First-principles data

compound & symmetry & theory & ρ [g/cc] & energy above the convex hull of competing phases [meV atom⁻¹] & cohesive energy (E$_{coh}$) [eV/atom] \\
\hline
monoclinic Zn$_{2}$GaTe$_{2}$Cl$_{3}$ & C2 & r2SCAN+rVV10 & 4.16 & 33 & 2.88 \\